At the TASK level, Si_Ga near the Si$_3$N$_4$/Al$_{0.25}$Ga$_{0.75}$N polar-face interfaces (3.9 Å into the Al0.25Ga0.75N from interface 2, the N face, (000-1), of Al0.25Ga0.75N against Si3N4, at a site bonded to 4 N) (remark: one site in one model; shallow levels aren't counted) shows a charge state stable throughout the band gap of Al$_{0.25}$Ga$_{0.75}$N of 1 e.